First-principles data

Ga₃AlP₂As₂ in R3m, +3% biaxial strain in the (11-20) plane, other dimensions held | DD-r²SCANH | calculated band gap: 1.6 eV
Hg₂Zn₃S₂Te₃ in Imm2, -1% uniaxial strain along [100] | Stillinger-Weber (force field) | lowest optical phonon at the zone centre (negative if imaginary): 37.31 cm⁻¹
TiIr₄Al₅ in P4/mmm | DFT (PBEsol) | density of states within about 0.2 eV of the Fermi level: 0.295 states/eV per atom | shear modulus (Hill average): 106.5 GPa | Young's modulus (Hill average): 270.9 GPa | elastic constant C11: 368.3 GPa | elastic constant C12: 112.2 GPa | elastic constant C13: 155.5 GPa
Y₂Na₂S₂TeSe in Amm2 | DD-r²SCANH | calculated band gap: 2.5 eV